DFT results

| formula | functional | remark | reaction enthalpy at 298 K [kJ/mol] |
|---|---|---|---|
| the gas-phase reaction Pt(MeCp)(CH3)3 → Pt(MeCp)(CH2)(CH3) + CH4 | ωB97M-V//PBE0-D3(BJ) | not checked against measurements | 92.6 |